We ran PBEsol on Fe₃Pt₂Ni₃ in Pmmm (biaxial ε∥ = -1%, (010) plane) and found that its density of states within about 0.2 eV of the Fermi level is 0.718 states/eV per atom, its spin polarisation near the Fermi level is -39.23 %, its largest spin moment on one atom is 2.828 μB, its energy relative to the unstrained cell is 2.444 meV/atom and its mean in-plane stress, positive in tension is -3.239 GPa.
We ran PBE+D3(BJ) on zinc metastannate in R32 (remark: without LO-TO splitting) and found that its highest zone-center phonon frequency is 608 cm⁻¹.
We ran rev-vdW-DF2 on gallium telluride in F-43m and found that its formation energy is -0.02 eV per atom. Measurements on GaTe (C2/m) find a formation enthalpy of -78.8 kJ/mol (298 K, calorimetry).
We ran PET-OMat-S (machine-learned potential) on Pd2Co6GeSi7 in Pm and found that its volume is 12.8 Å³ per atom.
We ran GLLB-SC on Ga₃PAs₂ in P3m1 and found that its mean electron effective mass is 0.09 electron masses.
When ordered SnZr₀.₅Ti₀.₅O₃ in Pmm2 (-3% [010] uniaxial strain) is calculated with PBEsol, the mean electron effective mass is 0.32 electron masses.
We ran vdW-DF-cx on H₂SeO₃ in P1 and found that its calculated smallest direct gap is 4.040 eV.
When EuCu4P2 in P42/mnm is calculated with PBE+U, the largest spin moment on one atom is 6.660 μB.
When TaWMoN₃ in Amm2 is calculated with PBEsol, the formation energy is -0.74 eV per atom.
We ran PBE on InGaO₃ in R3c (biaxial ε∥ = -1.5%, (11-20) plane) (remark: doubtful) and found that its hole mass (harmonic mean over directions) is 1.540 m_e.
We ran PBEsol on Pr₂CoTiO₆ in Fm-3m and found that its net magnetic moment is 0.50 μB per atom.
We ran PW91 on WTaTe₄ in P-3m1 (remark: doubtful: it includes the strain energy of another functional's geometry) and found that its formation energy is -0.20 eV per atom.